Calculations on a single zinc adatom at a close-packed step of W(110) with PBEsol (remark: the same calculation in r2SCAN+rVV10 missed its lab check on metal adatoms) yield a ΔE$_{ads}$ at the bottom of the step, from the free atom (negative for exothermic adsorption) of -2.419 eV. With r2SCAN+rVV10, we obtain for a single Nb adatom at a close-packed step of fcc Co(100) (remark: this method missed its lab check on metal adatoms; the adatom is metastable, as it's lower once it enters or rearranges the surface) a ΔE$_{ads}$ at the bottom of the step, from the free atom (negative for exothermic adsorption) of -5.825 eV.